First-principles data

We ran r2SCAN on rhombohedral Ge2 Sb2 Te3 in R3̄m and found that its current spin polarization P (majority minus minority) is 0.00 %, its ħω_p (minimum over directions) is 5.50 eV, its largest plasma energy ħω_p along any direction is 5.58 eV, its product of bulk resistivity and electron mean free path is 12.5 10⁻¹⁶ Ω m², its resistivity times electron mean free path along the axis where the product is smallest is 11.7 10⁻¹⁶ Ω m² and its (ρλ)_max (worst axis) is 12.9 10⁻¹⁶ Ω m².

We ran r2SCAN on cubic H3 Ni1 Sr1 in Pm3̄m and found that its current spin polarization P (majority minus minority) is 0.00 %, its ħω_p (minimum over directions) is 4.92 eV, its largest plasma energy ħω_p along any direction is 4.92 eV, its product of bulk resistivity and electron mean free path is 14.3 10⁻¹⁶ Ω m², its resistivity times electron mean free path along the axis where the product is smallest is 14.3 10⁻¹⁶ Ω m² and its (ρλ)_max (worst axis) is 14.3 10⁻¹⁶ Ω m².

When trigonal As1 O12 Sb3 Tl2 in P312 is calculated with r2SCAN+rVV10, the current spin polarization P (majority minus minority) is 0.00 %, the RMS Fermi velocity v_F,rms is 3.56 10⁵ m/s, the ħω_p (minimum over directions) is 2.25 eV, the product of bulk resistivity and electron mean free path is 29.4 10⁻¹⁶ Ω m², the resistivity times electron mean free path along the axis where the product is smallest is 21.6 10⁻¹⁶ Ω m² and the (ρλ)_max (worst axis) is 35.8 10⁻¹⁶ Ω m².

When cubic Ag1 In1 in Pm3̄m is calculated with r2SCAN+rVV10, the current spin polarization P (majority minus minority) is 0.00 %, the RMS Fermi velocity v_F,rms is 13.53 10⁵ m/s, the ħω_p (minimum over directions) is 9.11 eV, the product of bulk resistivity and electron mean free path is 8.3 10⁻¹⁶ Ω m², the resistivity times electron mean free path along the axis where the product is smallest is 8.3 10⁻¹⁶ Ω m² and the (ρλ)_max (worst axis) is 8.3 10⁻¹⁶ Ω m².